Calculated properties

Crystal	System	Method	Remark	Result
metal-ferroelectric-metal stack of (001)-oriented P4mm BaTiO₃ and Pt(001) electrodes at zero bias	17 cation planes thick, ending in TiO2, fcc Pt strained to fit the film, abrupt single-domain model	TASK on r²SCAN+rVV10 geometries	not checked against measurements; carriers spilled into the film in r2SCAN+rVV10, so barriers and fields reflect a pinned band edge, not the interface	out-of-plane electric field in the film (negative when opposite to the polarization) -2.3 MV/cm
dimerized (100) surface of Si₀.₅Ge₀.₅ with (2×1) periodicity and one hydrogen atom adsorbed on each dimer atom	Cl atom (bonded to Ge of the surface) of reacted Cl2 (split into Cl (on Ge) and Cl (on Si)), 0.82 nm⁻² coverage	PBEsol ΔSCF on r²SCAN+rVV10 geometries	one random arrangement of the alloy; other products may be lower	Cl 2p3/2 core-electron binding energy (CEBE) from the adsorbate-free substrate's vacuum level on a scale anchored to one measured line 203.27 eV
cuprite red copper oxide	Coᵢ defect	DD-RSH-CAM	this charge state isn't settled	nearest-neighbor Co-O distance (charge state +3) 1.91 Å; nearest-neighbor Co-O distance (charge state +1) 1.87 Å
gas-phase dissociative ionization e⁻ + ZnMe2(NH3) → ZnMe2⁺ + NH3 + 2 e⁻	-	CCSD(T)//ωB97X-D3(BJ)	not checked against measurements	thermodynamic threshold energy at 0 K 9.30 eV
the gas-phase reaction SeMe(NMe2) → SeMe + NMe2	-	CCSD(T)//PBE0-D3(BJ)	not checked against measurements	bond dissociation enthalpy at 298 K 205.6 kJ mol⁻¹
otherwise H-covered Si(001)-2×1 with rebonded SB steps	reaction SiHCl3(g) → SiHCl2* + Cl* (dissociative adsorption) at two neighbouring rebonded atoms at a step's foot (bare Si and bare Si), 4.73 nm² cell	HSE06-D3(BJ)//r²SCAN+rVV10	not checked against measurements	E_ads before reaction (negative = bound) -0.58 eV; ΔE_rxn from the separated reactants to the product -2.72 eV
clean RuAl(110) surface	Pt atom (in C8H12Pt; bonded to 3 C, and to Al and 2 Ru of the surface) of reacted Pt(MeCp)Me3 (split into C8H12Pt (on Al and Ru), CH3 (on Al and Ru) and H (on Ru)), 1.00 nm⁻² coverage	PBEsol ΔSCF on r²SCAN+rVV10 geometries	its lab check passed, but had no case like this; its calibration, in a metal, may not carry over; other products may be lower; less sure for a transition metal in a compound	Pt 4f7/2 core-level binding energy (CLBE, Fermi-level reference, aligned to one measured peak) 71.96 eV
a-In–Ga–Zn–O with cation ratio In:Ga:Zn = 1:1:2	Zn atom (neighbours O at 1.87, 1.88 and 2.06 Å; nearest metal In at 2.81 Å; 2.02 Å from the defect) at an O vacancy (charge +1; the missing O was bonded to 3 In and 1 Zn; nearest metals In at 2.0 Å, Zn at 2.0 Å, In at 2.4 Å, In at 2.8 Å and Zn at 3.7 Å)	r2SCAN	not checked against measurements; a learned potential made the glass; the isotropic part lacks core polarization; this form is never the stable one in HSE06	a_iso(⁶⁷Zn) 87.0 MHz; principal ⁶⁷Zn HFCC (smallest in magnitude) 78.0 MHz; ⁶⁷Zn hyperfine coupling Ayy (intermediate-magnitude principal value) 82.0 MHz; principal ⁶⁷Zn hyperfine coupling constant of largest magnitude 103 MHz
an adlayer of atomic C on Si-terminated IrSi(011) (axes b < a < c)	1.57 nm² cell	rev-vdW-DF2	not checked against measurements; the surface itself rearranges	adsorbate formation energy averaged over the layer, 5.1 nm⁻², with chemical potentials set by CH₄(g) and H₂(g) 2.85 eV
interfacial B at coincident Mo(110)/w-AlN(000-1) (N-terminated)	area per solute 0.84 nm², supercell with 6:5 surface cells, rotation angle 19.5°, in-plane strains in AlN of 1.4% and -0.6%	RPBE	not checked against measurements; an idealized interface, with no sites tried inside the AlN	segregation energy from interstitial solution in bulk molybdenum to the energetically most favourable site (negative if bound) -1.71 eV
CCHCHCHC(ads) → CHCHC(ads) + CHC(ads) on TaSi₂(10-12) with Si termination	-	optB88-vdW//rev-vdW-DF2	the same calculation in rev-vdW-DF2 missed its lab check; the surface itself rearranges	reaction barrier measured from the adsorbed reactant 0.84 eV
amorphous InGaZnO₄ with 6.9 OH groups/nm²	Cl atom (bonded to Si, and to Zn of the surface; accepting an H bond from O) of intact adsorbed SiCl4, 0.86 nm⁻² coverage	r²SCAN+rVV10	one small patch, and a learned potential made the glass; the surface is metastable, as it has a lower form; at best metastable, as a reacted form is lower	internuclear distance of the chlorine-silicon bond 2.33 Å; r(Cl_ads–Zn_surf) 2.50 Å; accepted H-bond length (H···acceptor, O donor) 2.54 Å; height h above the top non-H atom of the adsorbate-free slab -1.5 Å